Calculations on Si-C bond breaking by aqueous F⁻ etchant on SiC or SiCO (both represented by the SiF3-CH2CH2SiH3 cluster) (microsolvated by 3 extra waters, 1 mol/L etchant, associative route) with DLPNO-CCSD(T)/CBS//B3LYP-D4 plus ωB97M-V/SMD solvation (remark: this method missed its lab check; the change with temperature is unreliable) yield a log10 k (Eyring, per bond, k in s⁻¹, 80 °C, 1 M etchant) of -8.3. Calculations on an As DB with one Al, one Ga and one In back bond near the Al2O3/As-terminated In0.5Ga0.5As(001) interface (1.0 Å into the In0.5Ga0.5As from interface 2, the lower As-terminated (001) face of In0.5Ga0.5As against Al2O3, total charge 0, reaction: As-H + NH3 → As-NH2 + H2) with DFT-HSE06 (remark: one path at one site in one model; an end point may not be fully relaxed; the path dips below its end; not checked against measurements) yield a reaction energy (negative = exothermic) of 1.41 eV.